C9H10ClNO (space group P-1) was studied in r2SCAN+rVV10 shifted to the HSE06 gap, where its refractive index n (λ → ∞) equals 1.84, its electronic contribution to the dielectric constant equals 3.38, its n at 589 nm equals 1.94, its Δn(λ → ∞) equals 0.529, its birefringence Δn at 589 nm equals 0.662 and its Abbe number (ν<sub>d</sub>) equals 6.8.

C<sub>12</sub>H<sub>18</sub>N<sub>8</sub>O<sub>2</sub> (space group P-1) was studied in r2SCAN+rVV10 shifted to the HSE06 gap, where its refractive index n (λ → ∞) equals 1.70, its electronic contribution to the dielectric constant equals 2.89, its n at 589 nm equals 1.73, its Δn(λ → ∞) equals 0.352, its birefringence Δn at 589 nm equals 0.382 and its Abbe number (ν<sub>d</sub>) equals 32.